Simulation summary

PET-OMat-S (machine-learned potential) predicts that MnFePdNi5 (P4/mmm) (-2.25% biaxial strain in the (001) plane) has a volume of 11 Å³/atom.
PBEsol predicts that orthorhombic CuRhAl (Pmmm) has a volume of 16 Å³/atom.
SevenNet-l3i5 (machine-learned potential) gives Li6TaNbO16 (C2) a volume of 11 Å³/atom.
PBEsol gives trigonal InAlSb2 (P3m1) a volume of 32 Å³/atom.